amorphous InGaZnO4 of low density (4.75 g/cm³), Zn atom (neighbours O at 2.01, 2.04, 2.10 and 2.10 Å; H at 1.84 and 2.00 Å; nearest metal In at 2.97 Å; 1.84 Å from the defect) at an O vacancy holding two H (charge 0; as two H on metals; the missing O was bonded to 2 In, 1 Ga and 1 Zn; nearest metals Zn at 2.0 Å, Ga at 2.4 Å, In at 2.5 Å, In at 2.5 Å and Ga at 3.3 Å)
functional: LAK ΔSCF on r²SCAN geometries
remark: not checked against measurements; a learned potential made the glass
Zn 2p XPS binding energy shift vs. the mean over Zn atoms in the defect-free film: -0.13 eV